Simulation summary

| formula | system | functional | remark | segregation energy from a substitutional site in bulk Rh (negative if bound) [eV] |
|---|---|---|---|---|
| Ti-doped Σ5 (001) twist grain boundary in fcc Rh | substituting on the most open Rh site, one solute atom per 0.72 nm² | r2SCAN | this method missed its lab check | 0.08 |